| crystal | symmetry | system | functional | remark | result |
|---|---|---|---|---|---|
| double perovskite Sr2AlNbO6 | - | - | DFT (r2SCAN) | - | mean LO phonon frequency ωLO 77 meV |
| cubic Ba4O3 | P-43m | - | r2SCAN+rVV10 and r2SCAN | - | band center of the strongest IR absorption 335 1/cm; band strength A of the most intense IR absorption 2234 km/mol; ΣI_IR 4105 km/mol; highest polar LO phonon frequency 351 1/cm |
| tetragonal Ba3Tb2O5Cl2 | I4/mmm | - | DFT (r2SCAN) | has imaginary modes | high-frequency dielectric constant 3.64; optical index n 1.91; refractive index anisotropy (Δn) 0.024; reflectivity below the band gap 0.098; optical polarizability 27.6 Å³ per formula unit; highest polar LO phonon frequency 720 1/cm |
| tetragonal Ba2Ca2P2Se | I4/mmm | free carriers (electrons) | r2SCAN with spin–orbit coupling | The undoped crystal's own electrons and holes change the coefficient by 10 μV/K or more up to 10¹⁹ per cm³ at 900 K, and the second set's often at heavier doping and lower temperature too. Those values hang on the gap, and on giving electrons and holes the same relaxation time. r2SCAN usually makes a gap too narrow. HSE06 gives these bands a gap of 1.00 eV | highest power factor normalised by the relaxation time at room temperature 3.4 ×10¹⁰ W/(m K² s); highest power factor normalised by the relaxation time at 600 K 9.3 ×10¹⁰ W/(m K² s); highest power factor normalised by the relaxation time at 900 K 15 ×10¹⁰ W/(m K² s) |
| α-quartz GeO2 | P3_121 | free carriers (electrons) | HSE06 with spin–orbit coupling | - | highest power factor normalised by the relaxation time at room temperature 2.7 ×10¹⁰ W/(m K² s); highest power factor normalised by the relaxation time at 600 K 7.4 ×10¹⁰ W/(m K² s); highest power factor normalised by the relaxation time at 900 K 13 ×10¹⁰ W/(m K² s) |
| monoclinic AgZnInTe3 | Cm | free carriers (electrons) | r2SCAN with spin–orbit coupling | The undoped crystal's own electrons and holes change the coefficient by 10 μV/K or more up to 10¹⁸ per cm³ at 900 K, and the second set's often at heavier doping and lower temperature too. Those values hang on the gap, and on giving electrons and holes the same relaxation time. r2SCAN usually makes a gap too narrow. HSE06 gives these bands a gap of 0.87 eV | Seebeck coefficient at 600 K and a carrier concentration of 1e+18 cm⁻³ -275 μV K⁻¹; Seebeck coefficient at 600 K and a carrier concentration of 1e+19 cm⁻³ -126 μV K⁻¹; Seebeck coefficient at 600 K and a carrier concentration of 1e+20 cm⁻³ -96 μV K⁻¹ |
| tetragonal MnCo2Al3 | P4/mmm | - | DFT (r2SCAN) | - | √⟨u²⟩ per Cartesian component for Mn at 298 K 0.064 Å; √⟨u²⟩ per Cartesian component for Co at 298 K 0.061 Å; √⟨u²⟩ per Cartesian component for Al at 298 K 0.065 Å |
| monoclinic Au3GeP7 | P2_1/m | free carriers (electrons) | r2SCAN with spin–orbit coupling | The undoped crystal's own electrons and holes change the coefficient by 10 μV/K or more up to 10²⁰ per cm³ at 300 K, up to 10²⁰ at 600 K and up to 10²¹ at 900 K, and the second set's often at heavier doping and lower temperature too. Those values, of which some even have their sign reversed, hang on the overlap, and on giving electrons and holes the same relaxation time. r2SCAN can close a real gap. HSE06 gives these bands no gap | Seebeck coefficient at room temperature and a carrier concentration of 1e+18 cm⁻³ 10 μV K⁻¹; Seebeck coefficient at room temperature and a carrier concentration of 1e+19 cm⁻³ 10 μV K⁻¹; Seebeck coefficient at room temperature and a carrier concentration of 1e+20 cm⁻³ 1 μV K⁻¹; Seebeck coefficient at room temperature and a carrier concentration of 1e+21 cm⁻³ -21 μV K⁻¹ |
| CaSeO4·2H2O | C2/c | - | r2SCAN+rVV10 | - | Ca phonon band center 212 1/cm; H phonon band center 1670 1/cm; Se phonon band center 338 1/cm; O phonon band center 419 1/cm |
| ZnCN2 | R-3m | holes | HSE06 with spin–orbit coupling | - | Seebeck coefficient at room temperature and a carrier concentration of 1e+18 cm⁻³ 722 μV K⁻¹; Seebeck coefficient at room temperature and a carrier concentration of 1e+19 cm⁻³ 524 μV K⁻¹; Seebeck coefficient at room temperature and a carrier concentration of 1e+20 cm⁻³ 326 μV K⁻¹; Seebeck coefficient at room temperature and a carrier concentration of 1e+21 cm⁻³ 136 μV K⁻¹ |
| Sr2Cu2ZrSe5 | C2/m | - | DFT (r2SCAN) | - | Sr phonon band center 99 1/cm; Cu phonon band center 122 1/cm; Zr phonon band center 127 1/cm; Se phonon band center 140 1/cm |
| triclinic Bi2FeTiO6 | P1 | - | r2SCAN+U and HSE06 | signs depend on the cell's orientation | d31 4.7 pC/N; d32 7.4 pC/N; d33 20.9 pC/N; d34 -14.4 pC/N; d35 5.1 pC/N; d36 -1.7 pC/N |
| Sb2TeS2 | R-3m | - | r2SCAN with spin–orbit coupling | The undoped crystal's own electrons and holes change the coefficient by 10 μV/K or more up to 10¹⁸ per cm³ at 600 K and up to 10¹⁹ at 900 K, and the second set's often at heavier doping and lower temperature too. Those values, of which some even have their sign reversed, hang on the gap, and on giving electrons and holes the same relaxation time. r2SCAN usually makes a gap too narrow. HSE06 gives these bands a gap of 1.08 eV | σa/τ (undoped, 600 K) 0.0082 ×10¹⁸ per Ω m s; σa/τ (undoped, 900 K) 0.21 ×10¹⁸ per Ω m s; intrinsic c-axis conductivity normalised by the relaxation time τ at 600 K 0.0037 ×10¹⁸ per Ω m s; intrinsic c-axis conductivity normalised by the relaxation time τ at 900 K 0.092 ×10¹⁸ per Ω m s |
| Ba2ZrO4 | Pbam | - | DFT (r2SCAN) | - | E_hull 120 meV atom⁻¹; cohesive energy (E_coh) 6.28 eV per atom; density 6.00 g cm⁻³ |
| trigonal RbGaSbH | P3m1 | - | r2SCAN+rVV10 | - | cV(298 K) 0.284 J/(g K) |
| orthorhombic SrBr2·H2O | Pnma | - | DFT (r2SCAN) | - | √⟨u²⟩ per Cartesian component for Sr at 298 K 0.142 Å; √⟨u²⟩ per Cartesian component for O at 298 K 0.143 Å; √⟨u²⟩ per Cartesian component for H at 298 K 0.269 Å; √⟨u²⟩ per Cartesian component for Br at 298 K 0.136 Å |
| monoclinic K2BiScTe4 | P2/m | 300 K | r2SCAN+rVV10 | - | cubic force at classical thermal amplitudes (% of harmonic) 23; percentage of the inverse lifetime of heat-carrying phonons due to four-phonon collisions 10; Wigner coherence term as a percentage of total κL 7 |
| monoclinic AuS | C2/m | free carriers (electrons) | HSE06 with spin–orbit coupling | - | Seebeck coefficient at 600 K and a carrier concentration of 1e+18 cm⁻³ -574 μV K⁻¹; Seebeck coefficient at 600 K and a carrier concentration of 1e+19 cm⁻³ -376 μV K⁻¹; Seebeck coefficient at 600 K and a carrier concentration of 1e+20 cm⁻³ -186 μV K⁻¹; Seebeck coefficient at 600 K and a carrier concentration of 1e+21 cm⁻³ -53 μV K⁻¹ |
| monoclinic Ni2GaSe2S | Cc | 300 K | DFT (r2SCAN) | - | cubic force at classical thermal amplitudes (% of harmonic) 21; percentage of the inverse lifetime of heat-carrying phonons due to four-phonon collisions 8; Wigner coherence term as a percentage of total κL 3 |
| rhombohedral Ba3W2O9 | R-3c | - | DFT (r2SCAN) | - | pressure coefficient of the highest-frequency mode 3.3 cm-1/GPa; Grüneisen constant of the highest-frequency vibration 0.29; minimum phonon Gruneisen parameter with a low-frequency cutoff of 50 cm-1 -0.04; bulk modulus 76 GPa |
| CuMoO4 | P-1 | at 600 K | DFT (r2SCAN) | - | frequency at 50% cumulative lattice thermal conductivity for 100 nm grains 72 1/cm; frequency at 90% cumulative lattice thermal conductivity for 100 nm grains 318 1/cm |
| orthorhombic Ba3CaO4 | Amm2 | valence-band holes | HSE06 with spin–orbit coupling | - | Seebeck coefficient at 600 K and a carrier concentration of 1e+18 cm⁻³ 745 μV K⁻¹; Seebeck coefficient at 600 K and a carrier concentration of 1e+19 cm⁻³ 547 μV K⁻¹; Seebeck coefficient at 600 K and a carrier concentration of 1e+20 cm⁻³ 352 μV K⁻¹; Seebeck coefficient at 600 K and a carrier concentration of 1e+21 cm⁻³ 172 μV K⁻¹ |
| rhombohedral Rb3K3HgF8 | R-3m | - | DFT (r2SCAN) | - | rms thermal displacement of F atoms parallel to c at 298 K 0.142 Å; 298 K rms displacement ⟨u_⊥c²⟩^(1/2) of fluorine atoms 0.143 Å |
| rhombohedral La2H4S | R-3m | 300 K | DFT (r2SCAN) | - | lattice thermal conductivity along the a axis 18 W/(m·K); lattice thermal conductivity κl in the b direction 18 W/(m·K); κL,c 11 W/(m·K) |
| YFe2Ge2 | I4/mmm | - | DFT (r2SCAN) | - | percentage lattice strain Δa/a at 1% volume dilatation 0.33; percentage change in lattice constant c for a volume change of 1% 0.34 |
| ErV2Al20 | Fd-3m | - | DFT (r2SCAN) | without LO-TO splitting | highest optical phonon frequency at Γ 442 1/cm |
| trigonal Sr2Zn2O2SeS | P3m1 | free carriers (electrons) | r2SCAN with spin–orbit coupling | - | Seebeck coefficient at 900 K and a carrier concentration of 1e+18 cm⁻³ -484 μV K⁻¹; Seebeck coefficient at 900 K and a carrier concentration of 1e+19 cm⁻³ -289 μV K⁻¹; Seebeck coefficient at 900 K and a carrier concentration of 1e+20 cm⁻³ -119 μV K⁻¹ |
| tetragonal BaPt2S3 | P4_12_12 | - | DFT (r2SCAN) | signs depend on the cell's orientation | r41 (electronic contribution) 0.00 pm/V |
| orthorhombic SrPdPt2O6 | Cmmm | free carriers (electrons) | r2SCAN with spin–orbit coupling | The undoped crystal's own electrons and holes change the coefficient by 10 μV/K or more up to 10¹⁸ per cm³ at 300 K, up to 10²⁰ at 600 K and up to 10²⁰ at 900 K, and the second set's often at heavier doping and lower temperature too. Those values, of which some even have their sign reversed, hang on the gap, and on giving electrons and holes the same relaxation time. r2SCAN usually makes a gap too narrow. HSE06 gives these bands a gap of 1.67 eV | Seebeck coefficient at 600 K and a carrier concentration of 1e+18 cm⁻³ 17 μV K⁻¹; Seebeck coefficient at 600 K and a carrier concentration of 1e+19 cm⁻³ -153 μV K⁻¹; Seebeck coefficient at 600 K and a carrier concentration of 1e+20 cm⁻³ -290 μV K⁻¹; Seebeck coefficient at 600 K and a carrier concentration of 1e+21 cm⁻³ -124 μV K⁻¹ |
| CoAsS | Pca21 | - | DFT (r2SCAN) | - | conduction-band Fröhlich electron–phonon coupling constant 0.313; polaron binding energy E_pol (electron) 12 meV; polaron-renormalized electron effective mass 3.1 m_0; mean LO phonon frequency ωLO 39 meV |
| tetragonal Sr2OTe | P4/nmm | free carriers (electrons) | r2SCAN with spin–orbit coupling | - | Seebeck coefficient at 900 K and a carrier concentration of 1e+18 cm⁻³ -529 μV K⁻¹; Seebeck coefficient at 900 K and a carrier concentration of 1e+19 cm⁻³ -333 μV K⁻¹; Seebeck coefficient at 900 K and a carrier concentration of 1e+20 cm⁻³ -151 μV K⁻¹ |
| CdSb-type ZnSb | - | - | r2SCAN with spin–orbit coupling | The undoped crystal's own electrons and holes change the coefficient by 10 μV/K or more up to 10¹⁹ per cm³ at 600 K and up to 10¹⁹ at 900 K, and the second set's often at heavier doping and lower temperature too. Those values, of which some even have their sign reversed, hang on the gap, and on giving electrons and holes the same relaxation time. r2SCAN usually makes a gap too narrow. HSE06 gives these bands a gap of 0.57 eV | intrinsic Seebeck coefficient at room temperature -142 μV K⁻¹; intrinsic Seebeck coefficient at 600 K -96 μV K⁻¹; intrinsic Seebeck coefficient at 900 K -77 μV K⁻¹ |